DFT results

According to HSE06 on r²SCAN geometries, an O atom (bonded to 2 In and 2 Zn at 1.95 to 2.24 Å) in a-InGaZnO4 at a low density of 5.24 g/cm³ (defect-free quenched configuration #6) (remark: such values missed their lab check; a learned potential made the glass) has a quadrupole coupling C_Q of ¹⁷O of 1.86 MHz.